DFT results

The (110) surface of Ca3Bi2O (Pbam) was studied in r2SCAN+rVV10, where its vacuum work function equals 3.82 eV.